Computed values

GeSiN2O(010) surface [Cc], 8.5 Å film / GGA-PBE / theoretical smallest direct gap 2.292 eV
zinc blende CdO(110) surface, 7.2 Å film / GGA-PBEsol / electron affinity 5.17 eV